Relaxed structures from a DFT study of these cases:
- the reaction Ti(OiPr)* + iPrOH(g) → Ti(OiPr)2* + H* (on O) at a top Ti atom (originally bonded to 5 O) on bare rutile TiO2(110)
- a top Ti atom (originally bonded to 5 O) carrying 1 OiPr (the surface has 1 H on its O atoms) on bare rutile TiO2(110)
- a top Ti atom (originally bonded to 5 O) carrying 2 OiPr (the surface has 2 H on its O atoms) on bare rutile TiO2(110)

They can include metastable forms and reference structures, such as a clean host or a free molecule. Learned potentials proposed many of the starting structures, and made any amorphous part.

A slab (C6H28O80Ti36), relaxed in r2SCAN+rVV10 with the first 54 atoms held:
150
Lattice="10.9719 0 0 3.3121 10.4601 0 0 0 30" pbc="T T F"
H 0.693 0.504 6
H 3.074 2.247 6
H 5.455 3.991 6
H 7.835 5.734 6
H 10.216 7.477 6
H 12.597 9.221 6
H 6.201 1.511 6.433
O 2.484 1.582 6.391
O 4.865 3.325 6.391
H 8.581 3.255 6.433
H 10.962 4.998 6.433
O 7.245 5.068 6.391
H 2.371 6.741 6.433
O 9.626 6.812 6.391
H 4.751 8.485 6.433
O 12.007 8.555 6.391
H 7.132 10.228 6.433
O 3.415 10.299 6.391
O 6.676 0.872 7.001
O 9.057 2.615 7.001
O 11.438 4.358 7.001
O 2.846 6.102 7.001
O 5.227 7.845 7.001
O 7.608 9.588 7.001
Ti 0 0 8.27
Ti 5.486 0 8.27
O 9.032 0.152 8.27
O 4.321 1.591 8.27
Ti 2.381 1.743 8.27
Ti 7.867 1.743 8.27
O 11.413 1.895 8.27
O 6.701 3.335 8.27
Ti 4.761 3.487 8.27
Ti 10.247 3.487 8.27
O 2.821 3.639 8.27
O 9.082 5.078 8.27
Ti 1.656 5.23 8.27
Ti 7.142 5.23 8.27
O 5.202 5.382 8.27
O 11.463 6.821 8.27
Ti 4.037 6.973 8.27
Ti 9.523 6.973 8.27
O 7.583 7.125 8.27
O 2.871 8.565 8.27
Ti 6.417 8.717 8.27
Ti 11.903 8.717 8.27
O 9.963 8.869 8.27
O 5.252 10.308 8.27
O 6.676 0.872 9.538
O 9.057 2.615 9.538
O 11.438 4.358 9.538
O 2.846 6.102 9.538
O 5.227 7.845 9.538
O 7.608 9.588 9.538
O 2.426 1.752 10.284
O 4.769 3.476 10.297
O 7.152 5.207 10.293
O 9.543 6.956 10.297
O 11.929 8.699 10.293
O 3.33 10.444 10.271
Ti 8.312 6.059 11.445
Ti 13.157 9.618 11.423
O 8.646 0.708 11.518
Ti 1.289 0.949 11.518
O 10.993 2.46 11.539
O 7.124 2.752 11.544
Ti 5.869 4.293 11.476
O 9.499 4.513 11.546
O 11.888 6.259 11.55
O 7.183 7.666 11.514
Ti 10.724 7.847 11.465
O 9.581 9.408 11.505
O 5.695 9.728 11.547
Ti 6.687 0.869 11.556
O 4.762 1.002 11.574
Ti 9.064 2.607 11.606
O 2.419 4.215 11.576
O 4.806 5.953 11.552
Ti 2.85 6.089 11.618
Ti 5.225 7.838 11.633
O 3.307 8.003 11.553
Ti 7.603 9.556 11.579
Ti 3.542 2.565 11.702
Ti 11.447 4.356 11.665
O 2.345 1.738 12.77
O 7.169 5.245 12.84
O 9.542 6.964 12.842
O 11.917 8.705 12.842
O 3.325 10.442 12.809
O 4.796 3.511 12.852
O 6.773 0.787 13.487
O 9.04 2.621 13.525
O 11.412 4.391 13.546
O 2.857 6.144 13.535
O 7.682 9.454 13.5
O 5.272 7.865 13.559
O 4.407 1.516 14.54
Ti 0.047 0.057 14.603
Ti 7.141 5.184 14.626
Ti 9.573 6.904 14.636
Ti 11.953 8.702 14.631
Ti 8.902 10.375 14.615
Ti 4.7 3.437 14.834
O 11.216 1.823 14.919
O 6.745 3.371 14.913
Ti 10.288 3.39 14.88
O 2.925 3.749 14.909
Ti 1.8 5.214 14.885
Ti 6.39 8.593 14.946
O 9.039 0.104 14.977
Ti 7.96 1.791 14.969
O 9.082 5.112 14.981
O 5.255 5.345 14.956
O 11.445 6.847 14.997
Ti 4.029 6.979 15.018
O 7.65 7.112 15.033
O 2.855 8.602 14.975
O 9.996 8.833 14.989
O 5.222 10.286 15.027
Ti 3.154 1.001 15.864
O 6.605 0.905 16.077
O 9.037 2.65 16.074
O 2.852 6.123 16.08
O 5.27 7.81 16.105
O 7.464 9.93 16.061
O 11.557 4.222 16.163
H 5.978 1.528 16.522
H 12.075 3.52 16.6
O 4.582 2.547 16.671
O 2.042 1.659 17.179
H 11.091 0.962 17.288
H 5.225 5.139 17.392
H 4.967 9.497 17.765
H 6.476 3.975 17.901
C 0.985 1.097 17.958
C 4.47 3.183 17.96
H 3.445 3.564 18.048
C 5.457 4.33 18.084
C 4.696 10.213 18.543
H 11.252 3.045 18.597
H 4.039 1.281 18.893
H 5.745 1.759 18.958
C 4.717 2.125 19.021
C 11.57 2.097 19.034
H 5.418 4.741 19.095
H 3.863 9.791 19.108
H 5.542 10.332 19.224
H 10.744 1.708 19.63
H 1.45 2.279 19.694
H 4.564 2.543 20.018

A slab (C6H28O80Ti36), relaxed in r2SCAN+rVV10 with the first 54 atoms held:
150
Lattice="10.9719 0 0 3.3121 10.4601 0 0 0 30" pbc="T T F"
H 0.693 0.504 6
H 3.074 2.247 6
H 5.455 3.991 6
H 7.835 5.734 6
H 10.216 7.477 6
H 12.597 9.221 6
H 6.201 1.511 6.433
O 2.484 1.582 6.391
O 4.865 3.325 6.391
H 8.581 3.255 6.433
H 10.962 4.998 6.433
O 7.245 5.068 6.391
H 2.371 6.741 6.433
O 9.626 6.812 6.391
H 4.751 8.485 6.433
O 12.007 8.555 6.391
H 7.132 10.228 6.433
O 3.415 10.299 6.391
O 6.676 0.872 7.001
O 9.057 2.615 7.001
O 11.438 4.358 7.001
O 2.846 6.102 7.001
O 5.227 7.845 7.001
O 7.608 9.588 7.001
Ti 0 0 8.27
Ti 5.486 0 8.27
O 9.032 0.152 8.27
O 4.321 1.591 8.27
Ti 2.381 1.743 8.27
Ti 7.867 1.743 8.27
O 11.413 1.895 8.27
O 6.701 3.335 8.27
Ti 4.761 3.487 8.27
Ti 10.247 3.487 8.27
O 2.821 3.639 8.27
O 9.082 5.078 8.27
Ti 1.656 5.23 8.27
Ti 7.142 5.23 8.27
O 5.202 5.382 8.27
O 11.463 6.821 8.27
Ti 4.037 6.973 8.27
Ti 9.523 6.973 8.27
O 7.583 7.125 8.27
O 2.871 8.565 8.27
Ti 6.417 8.717 8.27
Ti 11.903 8.717 8.27
O 9.963 8.869 8.27
O 5.252 10.308 8.27
O 6.676 0.872 9.538
O 9.057 2.615 9.538
O 11.438 4.358 9.538
O 2.846 6.102 9.538
O 5.227 7.845 9.538
O 7.608 9.588 9.538
O 2.43 1.744 10.285
O 4.774 3.469 10.299
O 7.154 5.199 10.294
O 9.546 6.948 10.295
O 11.937 8.696 10.292
O 3.336 10.438 10.275
Ti 8.315 6.05 11.444
Ti 13.167 9.611 11.43
O 8.649 0.705 11.506
Ti 1.298 0.94 11.525
O 10.999 2.459 11.528
Ti 5.871 4.284 11.485
O 4.806 5.947 11.537
O 7.186 7.661 11.502
Ti 10.728 7.844 11.459
O 9.584 9.404 11.495
Ti 6.693 0.866 11.551
O 4.766 0.998 11.579
Ti 9.074 2.595 11.603
O 7.13 2.749 11.556
O 2.419 4.21 11.566
O 9.5 4.507 11.555
Ti 2.855 6.081 11.609
O 11.891 6.255 11.556
Ti 5.232 7.827 11.63
O 3.31 8.001 11.563
Ti 7.609 9.549 11.576
O 5.694 9.721 11.558
Ti 3.549 2.559 11.704
Ti 11.45 4.35 11.663
O 0.004 0.003 12.825
O 2.348 1.741 12.774
O 7.158 5.25 12.841
O 9.539 6.963 12.836
O 11.916 8.707 12.834
O 4.787 3.518 12.86
O 6.795 0.772 13.478
O 9.075 2.594 13.529
O 11.423 4.366 13.549
O 2.878 6.117 13.529
O 7.695 9.436 13.488
O 5.287 7.821 13.555
Ti 0.059 0.058 14.624
O 4.435 1.503 14.552
Ti 7.146 5.162 14.629
Ti 9.579 6.895 14.629
Ti 11.96 8.694 14.621
Ti 8.909 10.37 14.598
O 6.749 3.346 14.885
Ti 4.697 3.411 14.858
Ti 10.295 3.367 14.887
O 2.913 3.727 14.948
Ti 1.806 5.203 14.863
O 2.868 8.595 14.945
Ti 6.402 8.564 14.932
O 9.048 0.097 14.979
Ti 7.966 1.77 14.962
O 11.258 1.818 15.003
O 9.079 5.097 14.963
O 5.263 5.321 15.022
O 11.451 6.842 14.963
Ti 4.041 6.963 15.019
O 7.655 7.096 15.039
O 10.003 8.821 14.985
O 5.254 10.267 14.96
Ti 3.149 0.936 15.884
O 7.48 9.893 16.043
O 6.613 0.888 16.071
O 9.034 2.642 16.074
O 2.829 6.143 16.065
O 5.263 7.824 16.105
O 11.502 4.305 16.165
H 5.963 1.517 16.484
O 4.609 2.535 16.687
H 11.97 3.688 16.745
H 3.674 9.71 17.212
H 10.554 0.872 17.348
O 2.213 1.236 17.396
H 6.033 4.722 17.575
H 3.508 4.828 17.729
C 0.144 0.097 17.874
H 6.894 3.19 17.855
C 4.725 3.067 18.023
C 6.047 3.803 18.17
H 2.616 3.404 18.308
C 1.444 0.649 18.437
C 3.552 3.957 18.384
H 5.798 9.226 18.431
H 4.728 2.189 18.683
H 13.796 10.175 18.678
H 1.216 1.455 19.149
C 5.58 10.037 19.129
H 6.2 4.088 19.212
H 3.66 4.306 19.413
H 6.521 10.451 19.493
H 5.029 9.626 19.977

A slab (C6H28O80Ti36), relaxed in r2SCAN+rVV10 with the first 54 atoms held:
150
Lattice="10.9719 0 0 3.3121 10.4601 0 0 0 30" pbc="T T F"
H 0.693 0.504 6
H 3.074 2.247 6
H 5.455 3.991 6
H 7.835 5.734 6
H 10.216 7.477 6
H 12.597 9.221 6
H 6.201 1.511 6.433
O 2.484 1.582 6.391
O 4.865 3.325 6.391
H 8.581 3.255 6.433
H 10.962 4.998 6.433
O 7.245 5.068 6.391
H 2.371 6.741 6.433
O 9.626 6.812 6.391
H 4.751 8.485 6.433
O 12.007 8.555 6.391
H 7.132 10.228 6.433
O 3.415 10.299 6.391
O 6.676 0.872 7.001
O 9.057 2.615 7.001
O 11.438 4.358 7.001
O 2.846 6.102 7.001
O 5.227 7.845 7.001
O 7.608 9.588 7.001
Ti 0 0 8.27
Ti 5.486 0 8.27
O 9.032 0.152 8.27
O 4.321 1.591 8.27
Ti 2.381 1.743 8.27
Ti 7.867 1.743 8.27
O 11.413 1.895 8.27
O 6.701 3.335 8.27
Ti 4.761 3.487 8.27
Ti 10.247 3.487 8.27
O 2.821 3.639 8.27
O 9.082 5.078 8.27
Ti 1.656 5.23 8.27
Ti 7.142 5.23 8.27
O 5.202 5.382 8.27
O 11.463 6.821 8.27
Ti 4.037 6.973 8.27
Ti 9.523 6.973 8.27
O 7.583 7.125 8.27
O 2.871 8.565 8.27
Ti 6.417 8.717 8.27
Ti 11.903 8.717 8.27
O 9.963 8.869 8.27
O 5.252 10.308 8.27
O 6.676 0.872 9.538
O 9.057 2.615 9.538
O 11.438 4.358 9.538
O 2.846 6.102 9.538
O 5.227 7.845 9.538
O 7.608 9.588 9.538
O 2.401 1.734 10.285
O 4.784 3.473 10.292
O 7.155 5.21 10.297
O 9.543 6.963 10.302
O 11.931 8.715 10.297
O 3.33 10.453 10.291
Ti 5.913 4.321 11.429
Ti 13.159 9.624 11.429
O 4.757 1.016 11.549
O 11.004 2.453 11.537
O 2.428 4.209 11.541
O 4.804 5.927 11.542
Ti 8.338 6.081 11.459
O 7.191 7.663 11.541
Ti 10.731 7.869 11.46
O 9.581 9.417 11.549
O 8.633 0.704 11.559
Ti 1.29 0.914 11.581
Ti 6.667 0.891 11.639
Ti 3.499 2.568 11.581
Ti 9.085 2.587 11.638
O 7.13 2.765 11.572
O 9.494 4.512 11.562
Ti 2.843 6.1 11.605
O 11.884 6.266 11.554
Ti 5.24 7.833 11.606
O 3.299 8.004 11.555
O 5.675 9.722 11.553
Ti 11.441 4.352 11.675
Ti 7.619 9.583 11.675
O 0.013 0.02 12.85
O 2.395 1.739 12.781
O 4.778 3.457 12.849
O 7.157 5.216 12.835
O 9.537 6.969 12.834
O 11.918 8.72 12.835
O 11.445 4.348 13.524
O 2.858 6.093 13.514
O 5.25 7.83 13.513
O 7.634 9.574 13.523
O 6.651 0.873 13.552
O 9.116 2.59 13.552
Ti 0.091 0.023 14.649
Ti 4.702 3.447 14.649
Ti 7.142 5.189 14.616
Ti 9.538 6.966 14.623
Ti 11.937 8.739 14.617
Ti 1.725 5.27 14.877
O 5.229 5.318 14.938
O 11.453 6.857 14.933
O 7.626 7.068 14.937
O 2.877 8.607 14.933
Ti 6.378 8.657 14.878
Ti 5.548 0.029 14.955
O 9.08 0.113 14.97
Ti 7.883 1.734 15.015
O 6.688 3.352 14.965
Ti 10.217 3.439 14.954
O 2.87 3.631 14.982
O 9.08 5.098 14.954
Ti 4.052 6.962 14.977
O 9.999 8.828 14.96
O 5.236 10.295 14.979
O 4.273 1.613 15.155
O 11.493 1.853 15.158
Ti 2.397 1.734 15.768
O 2.839 6.118 16.046
O 5.266 7.809 16.046
O 6.694 0.843 16.086
O 9.071 2.624 16.086
O 11.442 4.409 16.106
O 7.636 9.518 16.105
H 12.023 3.784 16.739
H 7.054 10.143 16.739
H 4.14 4.556 17.169
H 3.968 9.371 17.167
O 2.87 0.605 17.266
O 1.924 2.862 17.267
H 11.086 0.624 17.386
H 4.679 2.843 17.386
C 4.178 3.701 17.846
C 3.929 10.225 17.844
C 2.013 0.137 18.323
C 2.781 3.33 18.325
H 2.017 5.347 18.329
H 6.09 8.579 18.33
H 4.788 3.99 18.705
H 3.319 9.936 18.703
H 1.906 0.961 19.035
H 2.887 2.506 19.037
C 2.085 4.495 19.007
C 6.021 9.433 19.007
H 12.052 4.21 19.321
H 7.025 9.72 19.322
H 2.651 4.8 19.889
H 5.454 9.128 19.889

A slab (C6H28O80Ti36), relaxed in r2SCAN+rVV10 with the first 54 atoms held:
150
Lattice="10.9719 0 0 3.3121 10.4601 0 0 0 30" pbc="T T F"
H 0.693 0.504 6
H 3.074 2.247 6
H 5.455 3.991 6
H 7.835 5.734 6
H 10.216 7.477 6
H 12.597 9.221 6
H 6.201 1.511 6.433
O 2.484 1.582 6.391
O 4.865 3.325 6.391
H 8.581 3.255 6.433
H 10.962 4.998 6.433
O 7.245 5.068 6.391
H 2.371 6.741 6.433
O 9.626 6.812 6.391
H 4.751 8.485 6.433
O 12.007 8.555 6.391
H 7.132 10.228 6.433
O 3.415 10.299 6.391
O 6.676 0.872 7.001
O 9.057 2.615 7.001
O 11.438 4.358 7.001
O 2.846 6.102 7.001
O 5.227 7.845 7.001
O 7.608 9.588 7.001
Ti 0 0 8.27
Ti 5.486 0 8.27
O 9.032 0.152 8.27
O 4.321 1.591 8.27
Ti 2.381 1.743 8.27
Ti 7.867 1.743 8.27
O 11.413 1.895 8.27
O 6.701 3.335 8.27
Ti 4.761 3.487 8.27
Ti 10.247 3.487 8.27
O 2.821 3.639 8.27
O 9.082 5.078 8.27
Ti 1.656 5.23 8.27
Ti 7.142 5.23 8.27
O 5.202 5.382 8.27
O 11.463 6.821 8.27
Ti 4.037 6.973 8.27
Ti 9.523 6.973 8.27
O 7.583 7.125 8.27
O 2.871 8.565 8.27
Ti 6.417 8.717 8.27
Ti 11.903 8.717 8.27
O 9.963 8.869 8.27
O 5.252 10.308 8.27
O 6.676 0.872 9.538
O 9.057 2.615 9.538
O 11.438 4.358 9.538
O 2.846 6.102 9.538
O 5.227 7.845 9.538
O 7.608 9.588 9.538
O 2.396 1.762 10.274
O 4.781 3.482 10.299
O 7.145 5.2 10.303
O 9.543 6.952 10.297
O 11.938 8.706 10.296
O 3.345 10.455 10.287
Ti 8.296 6.099 11.435
Ti 13.14 9.667 11.43
O 8.642 0.705 11.522
Ti 6.656 0.92 11.55
Ti 5.864 4.341 11.514
O 7.184 7.662 11.512
Ti 10.711 7.892 11.46
O 9.576 9.402 11.499
O 5.692 9.729 11.544
Ti 1.27 0.961 11.568
O 4.755 1 11.55
O 11.005 2.46 11.565
Ti 3.489 2.677 11.562
O 7.12 2.755 11.556
O 2.41 4.222 11.574
O 9.492 4.508 11.561
O 4.803 5.948 11.564
O 11.873 6.26 11.564
Ti 5.22 7.855 11.618
O 3.314 8.017 11.552
Ti 7.599 9.594 11.564
Ti 9.069 2.617 11.652
Ti 11.409 4.394 11.685
Ti 2.822 6.154 11.691
O 0.027 0.005 12.839
O 2.425 1.721 12.76
O 7.151 5.235 12.845
O 9.531 6.962 12.838
O 11.923 8.711 12.832
O 4.772 3.484 12.86
O 6.737 0.773 13.476
O 9.033 2.603 13.535
O 2.843 6.183 13.535
O 5.269 7.857 13.549
O 7.67 9.474 13.49
O 11.408 4.372 13.561
H 3.592 1.37 13.765
O 4.24 1.45 14.521
Ti 7.135 5.149 14.633
Ti 9.55 6.887 14.624
Ti 11.989 8.705 14.619
Ti 8.939 10.292 14.612
Ti 0.083 0.078 14.654
Ti 4.631 3.479 14.801
Ti 7.976 1.803 14.948
O 6.706 3.358 14.924
O 2.914 3.804 14.874
Ti 6.358 8.558 14.932
O 9.025 0.102 14.979
O 11.233 1.805 15.033
Ti 10.343 3.434 15.024
O 9.045 5.099 14.969
Ti 1.656 5.199 15.004
O 5.223 5.326 14.997
Ti 3.986 6.945 15.025
O 11.428 6.873 14.982
O 7.639 7.097 15.02
O 2.859 8.609 14.972
O 9.993 8.813 14.98
O 5.27 10.295 15.057
O 6.55 0.908 16.031
O 8.998 2.645 16.106
O 11.465 4.344 16.115
O 2.811 6.162 16.109
O 5.245 7.806 16.103
O 7.543 9.818 16.087
Ti 3.172 0.819 16.179
H 5.927 1.509 16.491
O 4.395 2.414 16.679
H 3.458 9.634 17.314
H 10.614 0.894 17.492
H 5.71 4.656 17.553
O 2.277 0.735 17.696
H 3.222 4.689 17.76
H 6.641 3.177 17.89
C 0.024 0.011 18.01
C 4.477 2.953 18.029
H 2.335 3.217 18.177
C 5.759 3.755 18.172
C 3.251 3.779 18.359
C 1.355 0.302 18.681
H 4.522 2.079 18.69
H 5.373 8.735 18.656
H 13.568 10.168 18.754
H 5.877 4.073 19.209
H 1.238 1.128 19.393
H 3.279 4.064 19.413
C 5.244 9.544 19.379
H 6.213 9.776 19.823
H 4.569 9.209 20.168
